crystal; space group; case; method; remark; result
L12 TiPt3; -; -; PBE; -; lowest optical phonon at the zone centre (negative if imaginary) 98.24 cm⁻¹
Sb2Se2Te; R-3m; -; LDA; -; lowest optical phonon at the zone centre (negative if imaginary) 63.56 cm⁻¹
silver carbide AgC12; P6/mmm; -; vdW-DF-cx; doubtful: it relaxed to a cell whose proportions differ from the given one's by over 8%; lowest optical phonon at the zone centre (negative if imaginary) -33.53 cm⁻¹
ScBiSe2Te; -; 2D sheet; PET-OMAD-S (machine-learned potential); -; lowest optical phonon at the zone centre (negative if imaginary) 43.30 cm⁻¹
intermetallic NbRuCoAl; P4mm; -; PBE; -; lowest optical phonon at the zone centre (negative if imaginary) 154.2 cm⁻¹
intermetallic LaCa; P4/mmm; -; r2SCAN; -; lowest optical phonon at the zone centre (negative if imaginary) 100.6 cm⁻¹
NbSi4C5; P3m1; -; PET-OMat-S (machine-learned potential); -; lowest optical phonon at the zone centre (negative if imaginary) 86.15 cm⁻¹
Y2ScBN4; Cm; -; PBEsol; -; "lowest optical phonon at the zone centre (negative if imaginary) 114.8 cm⁻¹; mean electronic relative permittivity 6.059; long-wavelength refractive index (mean over directions) 2.462"
Ti4AlC2Bi; P-6m2; -; PET-MAD-S 1.6 (machine-learned potential); -; lowest optical phonon at the zone centre (negative if imaginary) 68.85 cm⁻¹
Mg2PCl; R3m; (0001) biaxial strain, ε = -2.4%; PBE; -; lowest optical phonon at the zone centre (negative if imaginary) 60.06 cm⁻¹
GeSb2S4; -; 2D sheet; LDA; -; lowest optical phonon at the zone centre (negative if imaginary) 47.49 cm⁻¹
GeBi2Te4; R-3m; -3% biaxial strain in the (0001) plane; GFN1-xTB (tight binding); -; lowest optical phonon at the zone centre (negative if imaginary) -138.0 cm⁻¹